Computed values

compound, symmetry, system, method, remark, result
tetragonal Mn2Fe9Co5, No. 123, -, r2SCAN, -, lattice parameter a 5.730 Å; cell parameter along the c axis 5.701 Å
Sn2Ge5Si, Pmm2, "neutral Si-on-Ge antisite (site 3 of 5), 32-atom cell, from the pure elements", LAK, doubtful: it includes the strain energy of another functional's geometry, E_form 0.09 eV
monoclinic Co2NiPtCu6, No. 6, -, HSE06, doubtful: the cell isn't fully relaxed, volume 12.5 Å^3/atom
monoclinic MgCd5S4Te2, No. 8, "neutral Cd vacancy (site 3 of 5), simulation box of 36 atoms", PBEsol, "doubtful: the moment doesn't fit the electron count, so bands are partly filled on this k-mesh", M_tot per cell 0.957 Bohr magnetons; maximum spin magnetic moment on a single atom 0.102 Bohr magnetons